According to DFT-r2SCAN, AsBaFIr (P4/nmm) has an avg. Bader charge (Ba) of 1.52 e, an avg. Bader charge (Ir) of -0.45 e, an avg. Bader charge (As) of -0.22 e and an avg. Bader charge (F) of -0.85 e.
At the DFT-r2SCAN level, GeMgRhRu (F$\bar{4}$3m) shows an avg. Bader charge (Mg) of 1.61 e, an avg. Bader charge (Ru) of -0.83 e, an avg. Bader charge (Rh) of -0.96 e and an avg. Bader charge (Ge) of 0.18 e.
According to DFT-r2SCAN, CaCs$_{4}$F$_{12}$Pb$_{3}$ (Im$\bar{3}$m) has an avg. Bader charge (Cs) of 0.92 e, an avg. Bader charge (Ca) of 1.67 e, an avg. Bader charge (Pb) of 1.58 e and an avg. Bader charge (F) of -0.84 e.
According to DFT-r2SCAN, Co$_{2}$La$_{2}$Y (C2/c) has an avg. Bader charge (La) of 0.93 e, an avg. Bader charge (Y) of 1.23 e and an avg. Bader charge (Co) of -1.54 e.
At the DFT-r2SCAN level, Ru$_{2}$SnU$_{2}$ (P4/mbm) shows an avg. Bader charge (U) of 1.23 e, an avg. Bader charge (Ru) of -1.08 e and an avg. Bader charge (Sn) of -0.29 e.
According to DFT-r2SCAN, KLa$_{5}$O$_{13}$V$_{2}$ (C2/m) has an avg. Bader charge (K) of 0.84 e, an avg. Bader charge (La) of 2.17 e, an avg. Bader charge (V) of 2.21 e and an avg. Bader charge (O) of -1.24 e.
According to r²SCAN+rVV10, PSbSr$_{3}$ (Pnma) has an avg. Bader charge (Sr) of 1.40 e, an avg. Bader charge (Sb) of -2.09 e and an avg. Bader charge (P) of -2.11 e.
According to DFT-r2SCAN, CaCuGa$_{2}$ (R$\bar{3}$m) has an avg. Bader charge (Ca) of 1.39 e, an avg. Bader charge (Cu) of -0.43 e and an avg. Bader charge (Ga) of -0.48 e.
According to r²SCAN+U, CaNbO$_{6}$SrTi (F$\bar{4}$3m) has an avg. Bader charge (Sr) of 1.63 e, an avg. Bader charge (Ca) of 1.65 e, an avg. Bader charge (Ti) of 2.25 e, an avg. Bader charge (Nb) of 2.66 e and an avg. Bader charge (O) of -1.37 e.
At the r²SCAN+rVV10 level, AgSeY$_{2}$ (R$\bar{3}$m) shows an avg. Bader charge (Y) of 1.70 e, an avg. Bader charge (Ag) of -1.80 e and an avg. Bader charge (Se) of -1.59 e.
According to r²SCAN+U, Na2Mn(CO3)(PO4) (P21/m) has an avg. Bader charge (Na) of 0.90 e, an avg. Bader charge (Mn) of 1.88 e, an avg. Bader charge (C) of 2.39 e, an avg. Bader charge (P) of 3.87 e and an avg. Bader charge (O) of -1.42 e.
According to DFT-r2SCAN, O$_{6}$OsSr$_{2}$Tl (P1) has an avg. Bader charge (Tl) of 0.83 e, an avg. Bader charge (Sr) of 1.64 e, an avg. Bader charge (Os) of 2.67 e and an avg. Bader charge (O) of -1.13 e.
At the DFT-r2SCAN level, Al$_{2}$Au$_{2}$Ba (I4/mmm) shows an avg. Bader charge (Ba) of 1.30 e, an avg. Bader charge (Au) of -1.72 e and an avg. Bader charge (Al) of 1.07 e.
According to DFT-r2SCAN, Be$_{17}$Os$_{3}$ (Im$\bar{3}$) has an avg. Bader charge (Os) of -7.81 e and an avg. Bader charge (Be) of 1.46 e.
At the DFT-r2SCAN level, CoInLa$_{3}$ (C2/m) shows an avg. Bader charge (La) of 0.98 e, an avg. Bader charge (Co) of -1.52 e and an avg. Bader charge (In) of -1.41 e.
According to DFT-r2SCAN, C$_{2}$HfSe$_{2}$Zr$_{3}$ (P3m1) has an avg. Bader charge (Hf) of 1.84 e, an avg. Bader charge (Zr) of 1.75 e, an avg. Bader charge (C) of -2.24 e and an avg. Bader charge (Se) of -1.31 e.